Crystal  Symmetry  System  Method  Remark  Substitution energy E_sub [eV]
ordered Mg0.75Cd0.25Se  P-43m  Zn_Cd defect, 1/8 substitution  GGA-PBEsol  -  -0.1
PdCu4  P42/m  Zn substituting for Cu (site 2 of 4), 1 in 32  r²SCAN  -  -0.7
LaAuIn5  P4/mmm  Al_In defect (12-fold site), 1/20 substitution  SG4  doubtful: it includes the strain energy of another functional's geometry  0.3
Si6C  R3m  S substituting for C (site 1 of 2), 1 in 8  AM05  doubtful: it includes the strain energy of another functional's geometry  -2.6
YCuOSe  P4/nmm  Pd_Cu defect, 1/8 substitution  optB88-vdW  doubtful: it includes the strain energy of another functional's geometry  0.6
Na2TaBiO6  R3  Cd_Na defect (site 2 of 2), 1/8 substitution  GGA-PBEsol  -  1.2
CdS  Cm  In_Cd defect (site 6 of 6), 1/18 substitution  PET-MAD-S 1.6 (machine-learned potential)  -  0.3
V3C  Cmcm  Si_C defect, 1/6 substitution  r²SCAN  -  1.3